First-principles data

SCAN predicts that a S atom occupying a B lattice site in tetragonal FeMn2B2 [P4/mbm, No. 127] (25% S) has a density of states within about 0.4 eV of the Fermi level of 0.419 states/eV per atom, a spin polarisation near the Fermi level of 9.54 %, a net spin moment of the cell of 15.54 μB and a largest spin moment on one atom of 3.118 μB.
r2SCAN+SOC predicts that orthorhombic Ta5B2P [Fmmm, No. 69] has a density of states within about 0.4 eV of the Fermi level of 0.188 states/eV per atom.